When BaSrZr2O6 (space group Pmm2) ((001) biaxial strain, ε = -0.75%) is calculated with GGA-PBE, the cell volume per atom is 14.7 Å3/atom.
We ran GGA-PBEsol on AlB2-type niobium diboride and found that its cell volume per atom is 9.1 Å3/atom.
We ran GGA-PBEsol on In2GaP3 (space group Imm2) and found that its cell volume per atom is 23.5 Å3/atom.
When Mg4GeBr4 (space group P-43m) is calculated with DFT-LDA, the cell volume per atom is 28.1 Å3/atom.
When Li2AgP (space group P63/mmc) (at 4.5 gigapascals) is calculated with MACE-MPA-0 (machine-learned potential), the cell volume per atom is 14.7 Å3/atom.
We ran GGA-PBE on Ni2Hg6Zn5 (space group I-43m) and found that its cell volume per atom is 17.6 Å3/atom.
When AuGa3 (space group Fm-3m) is calculated with GGA-PBE, the cell volume per atom is 18.6 Å3/atom.
We ran GGA-PBEsol on antifluorite magnesium methanide (-1.2% axial strain in the [001] direction) and found that its cell volume per atom is 13.1 Å3/atom.